DFT results

CaInZn2 (Pmma), (100) slab, CaZnIn-terminated, with Zn beneath by DFT (r2SCAN) => electron work function 3.54 eV